First-principles data

Task: estimate the the study of adsorption in HSE06 (starting from r2SCAN's structures) result for the (010) surface of wolframite-type ScNbO4 (space group P2/c) (slab: large).
Answer: E_ads of NH3 (HSE06) -0.98 eV